Simulation summary

Calculations on SbSBr (P3m1) with rev-vdW-DF2 yield a calculated bandgap energy of 1.23 eV. In the lab, SbSBr (Pnma) shows a band gap of 2.2 eV (single crystal, photoconductivity spectrum).

With HSE06, we obtain for RbVBr6 (C2/m) a frequency of the lowest Γ-point optical mode (negative values denote imaginary frequencies) of 18.66 cm⁻¹.